DFT results

## BaZrGeO5 (C2/c)
DFT-PBEsol results
median energy of the optical transitions: 8.811 eV

## 2H β-GaSe
r²SCAN+D3(BJ) results
median energy of the optical transitions: 5.113 eV

## Hf2SnS4Se2 (P3m1), +1.5% biaxial strain in the (0001) plane
TASK results
median energy of the optical transitions: 6.122 eV

## chalcopyrite AgAlSe2, ε_[001] = +0.5%, uniaxial
DFT-PBEsol results
median energy of the optical transitions: 4.906 eV
energy relative to the unstrained cell: 0.055 meV/atom
uniaxial stress, positive in tension: 0.151 GPa